DFT results

## InGaZnO₄ with an amorphous structure, O atom (neighbours Ga at 1.88 Å (which has 4 O), Zn at 2.04 Å (4 O), Zn at 2.04 Å (5 O), In at 2.14 Å (5 O)), defect-free, quenched sample 6, 1 eV broadening, energy scale calibrated to ZnO's measured peak
r2SCAN with half a core hole results
remark: not checked against measurements; a learned potential made the glass
peak cross-section of the O K-edge absorption (1st of 5 peaks): 1.09 Mb
peak cross-section of the O K-edge absorption (2nd of 5 peaks): 1.11 Mb
peak cross-section of the O K-edge absorption (3rd of 5 peaks): 1.09 Mb
peak cross-section of the O K-edge absorption (4th of 5 peaks): 1.06 Mb
peak cross-section of the O K-edge absorption (5th of 5 peaks): 0.47 Mb

## α-Al₂O₃, interstitial Ru atom (Ruᵢ), net spin 2 μB at charge +4 and 1 μB at charge +3
HSE06 + one-dimensional multiphonon theory results
remark: the same atoms are lower as another defect; it has rearranged away from the named sites; an unsure charge correction; the repulsion is overstated; such values missed their lab check badly, and real capture can be far faster
direct multiphonon capture cross-section at 300 K (hole capture at charge +3): 3e-22 cm²
direct multiphonon capture cross-section at 150 K (hole capture at charge +3): 2.1e-24 cm²
direct multiphonon capture cross-section at 450 K (hole capture at charge +3): 2.9e-21 cm²
direct multiphonon capture coefficient at 300 K (hole capture at charge +3): 2.4e-15 cm³/s
activation energy of the capture cross-section near 300 K (hole capture at charge +3): 0.16 eV

## the gas-phase dissociation ZnMe(CH2SiMe3)⁺ → ZnMe⁺ + CH2SiMe3
ωB97M-V//ωB97X-D3(BJ) results
remark: not checked against measurements
dissociation energy at 0 K: 2.03 eV

## diamond cubic Si in Fd-3m, Pd on Si's site, with the pure elements as reservoirs
rev-vdW-DF2 with HSE06 band edges results
remark: not checked against measurements
formation energy with Fermi level in mid gap: 1.10 eV
most stable charge with Fermi level in mid gap: 0.00 e

## an isolated pair of neutral Ge and Lu atoms, lowest electronic state found, head-on collision, by centre-of-mass energy
scalar-relativistic Hartree-Fock results
remark: not checked against measurements
distance of closest approach (at 1 eV): 2.122 Å
distance of closest approach (at 3 eV): 1.983 Å
distance of closest approach (at 10 eV): 1.691 Å
distance of closest approach (at 30 eV): 1.416 Å
distance of closest approach (at 100 eV): 1.130 Å
distance of closest approach (at 300 eV): 0.886 Å

## Al2NiSc in Cmcm, r2SCAN structure, axes a < c < b
LAK results
product ρλ of resistivity and mean free path (constant mean free path, along a): 11.7 ×10⁻¹⁶ Ω m²
product ρλ of resistivity and mean free path (constant mean free path, along b): 16.3 ×10⁻¹⁶ Ω m²
product ρλ of resistivity and mean free path (constant mean free path, along c): 24.1 ×10⁻¹⁶ Ω m²
product ρλ of resistivity and mean free path (constant mean free path, from the conductivity's mean over directions): 15.9 ×10⁻¹⁶ Ω m²

## m-phase HfO₂ (P21/c) with a cerium content of 6.25% of all cations, clamped to the polar phase's (001) plane at -1% biaxial strain, in its own lowest orientation, one quasi-random Hf30Ce2O64 cell
r2SCAN+rVV10 results
remark: not checked against measurements
mean static permittivity (at fixed strain): 17.8
static permittivity normal to the film (at fixed strain, with its long axis along the film's normal and its twofold axis in the film's plane): 15.4
mean optical permittivity: 4.74
lowest principal static permittivity (at fixed strain): 14.9
middle principal static permittivity (at fixed strain): 18.7
highest principal static permittivity (at fixed strain): 19.7

## zinc-blende AlP in F-43m, interstitial W
r2SCAN with HSE06 band edges results
remark: a lower state may be missing
lowest stable charge: 0.00 e

## Σ11 CSL symmetric tilt boundary in fcc Cu (GB plane (113), rotation axis [1-10])
r²SCAN results
shortest Cu-Cu distance: 2.39 Å

## PbZrO₃ in Pbam, #55, Y substitutional on Pb (Y_Pb), on the 4h site with 8 O neighbours at a mean 2.73 Å, with the pure elements as reservoirs
HSE results
remark: a hybrid suits this metal reservoir poorly; not checked against measurements
formation energy with Fermi level in mid gap: -5.89 eV
most stable charge with Fermi level in mid gap: 1 e
formation energy with Fermi level at valence band top (charge +1): -7.83 eV
formation energy with Fermi level at valence band top (charge -1): -0.61 eV

## SiHN(CH₃)₂* on Si-terminated t-WSi₂(112)
rev-vdW-DF2 results
remark: this method missed its lab check; the surface itself rearranges
formation energy (against CH4(g), NH3(g), SiH4(g) and H2(g)): 0.27 eV

## gas-phase reaction Zn(C2H5)Cl → ZnHCl + C2H4
transition-state theory on CCSD(T)//PBE0-D3(BJ) with Lindemann falloff results
remark: the same calculation in ωB97M-V missed its lab check on main-group rates
log10 of the rate constant in s⁻¹ (300 °C, in 100 Pa of N2): -7.0

## asymmetric 35.4° grain boundary (1 -4 1)/(-11 -4 5) (Σ27) in CsCl-type RhAl
PBEsol + Landauer transport results
remark: the same calculation in r2SCAN missed its lab check on pure metals' clean boundaries
specific resistance: 3.28 fΩ m²
mean electron reflection probability (incident from the (1 -4 1) grain): 60.4 %
mean electron reflection probability (incident from the (-11 -4 5) grain): 58.8 %
Landauer conductance per area: 0.1818 ×10¹⁵ S/m²

## SiO₂, recoil event initiated on the oxygen sublattice, α-quartz structure, bonded to 2 Si, 180-atom cell at 0 K, kicked along [-0.02 0.02 0.01 -1], 43° from pointing at a bonded neighbour, on a line that passes 1.1 Å from the Si atom 1.2 Å ahead, one trajectory after a recoil of 22.6 eV
PBEsol on r2SCAN geometries results
remark: not checked against measurements
energy stored in the relaxed damage: 8.73 eV

## vertical heterostructure of anti-aligned WSe₂ (bottom, AbA) and MoSe₂ (top, BaB) monolayers, sites lettered from the bottom, anions in capitals, strained to a common lattice
HSE06-D3(BJ) on r2SCAN+rVV10 geometries results
remark: not checked against measurements
electrostatic potential step (vacuum above minus below): -27.6 mV

## SiC in P63mc, P on Si's site at the Si core of the basal 90° Shockley partial, 4H polytype, Burgers vector 1/3⟨1-100⟩, line along ⟨11-20⟩, glide plane (0001), core structure: glide set, with the double-period reconstruction, one defect per 12.3 Å of line
HSE06 on r2SCAN geometries results
remark: not checked against measurements
most stable charge state (at the core, Fermi level at mid-gap): 1 e
most stable charge state (in the bulk, Fermi level at mid-gap): 1 e
transition level above the bulk valence band (+1/0, at the core): 2.79 eV

## F-43m 3C-SiC with 0.926% Te occupancy of the Si site (4.5×10²⁰ cm⁻³), periodic array of neutral dopants, at the undoped r2SCAN lattice, no spin-orbit coupling
TASK on r2SCAN geometries results
remark: not checked against measurements
Fermi level above the conduction band edge: 0.470 eV

## the gas-phase dissociative ionization e⁻ + SnMe3F → SnMe2F + CH3⁺ + 2 e⁻
PBE0-D3(BJ)//ωB97X-D3(BJ) results
remark: not checked against measurements
thermochemical threshold energy at 0 K: 12.86 eV

## non-crystalline In–Ga–Zn oxide with [In]:[Ga]:[Zn] = 1:3:6, Zn atom (bonded to 4 O; 3.69 Å from the defect) at an O vacancy (charge +2; the missing O was bonded to 1 In, 2 Ga and 1 Zn; nearest metals Zn at 2.3 Å, In at 2.6 Å, Ga at 2.8 Å, Ga at 2.9 Å and Ga at 3.1 Å)
LAK on r2SCAN geometries results
remark: such values missed their lab check; a learned potential made the glass
quadrupole coupling C_Q of ⁶⁷Zn: 12.3 MHz

## Ca-substituted polar orthorhombic HfO₂ with Ca on 3.12% of cation sites and 1.56% of the O sites vacant to compensate it, (111) film at +2% biaxial strain, one quasi-random Hf31CaO63 cell, single domain, axis 1 the long one and 3 along the polarization as counted from fluorite
LDA results
remark: not checked against measurements
piezoelectric constant e33: -1.17 C/m²
piezoelectric constant e31: -1.40 C/m²
piezoelectric constant e32: -1.40 C/m²
piezoelectric constant e15: -0.21 C/m²
piezoelectric constant e24: 0.74 C/m²

## gas-phase electron–TiCl₂(OH)₂ collision process yielding the TiCl(OH)₂⁺ fragment ion, a neutral Cl atom and 2 free electrons
r2SCAN-D4//ωB97X-D3(BJ) results
remark: not checked against measurements
thermochemical threshold energy at 0 K: 12.04 eV

## CCHCHCHCO on the (0001) surface of cobalt
optB88-vdW//rev-vdW-DF2 results
remark: the same calculation in rev-vdW-DF2 missed its lab check
formation energy (against CH4(g), H2O(g) and H2(g)): 5.65 eV

## non-crystalline In–Ga–Zn oxide with [In]:[Ga]:[Zn] = 2:2:1, O atom (bonded to 2 Ga and 1 Zn; 3.75 Å from the defect) at interstitial H (charge -1; as H on metal; nearest metals Zn at 1.9 Å, In at 1.9 Å, In at 2.1 Å, In at 3.2 Å and In at 3.3 Å)
LAK on r2SCAN geometries results
remark: such values missed their lab check; a learned potential made the glass; usually not the lowest form at this charge
quadrupole coupling C_Q of ¹⁷O: 5.69 MHz

## Li₂La₂Ge₃ in Cmcm, #63, r2SCAN structure, axes a < c < b
r2SCAN + spin-orbit coupling results
ballistic conductance per area (across the (111) plane): 0.107 ×10¹⁵ S/m²